Calculated properties

| Formula | Space group | Functional | Remark | Energy of mixing from CaCoC and CaCoB in the P4/nmm structure [meV/atom] |
|---|---|---|---|---|
| Co<sub>4</sub>Ca<sub>4</sub>B<sub>3</sub>C | I4mm, tetragonal | LDA | doubtful: it includes the strain energy of another functional's geometry | 0.891 |
| Ca4Co4BC3 | I4mm | LDA | doubtful: it includes the strain energy of another functional's geometry | 2.834 |